| crystal | system | functional | remark | binding energy of the Ru 3d5/2 photoemission line (zero at the Fermi level, calibrated using one measured line) [eV] | Ru 3d5/2 chemical shift referenced to the substrate's own Ru 3d5/2 line [eV] | ΔBE_initial(Ru 3d5/2) vs. substrate peak [eV] | core-hole screening contribution to the Ru 3d5/2 BE shift relative to the substrate signal [eV] |
|---|---|---|---|---|---|---|---|
| bare Ru(0001) | surface Ru atom (bonded to 9 Ru, and to N of the adsorbate; 0.1 Å above the adsorbate-free surface's top heavy atom; one of 3 alike) beside intact adsorbed Ta(NtBu)(NEt2)3, coverage 0.63 per nm² | r²SCAN ΔSCF on r²SCAN+rVV10 geometries | its lab check passed, but had no case like this | 279.80 | -0.20 | -0.13 | -0.07 |